First-principles data

## ordered InP0.4Sb0.6 in I-4m2, No. 119
r2SCAN+D3(BJ)-ATM results
volume: 30.8 Å³ per atom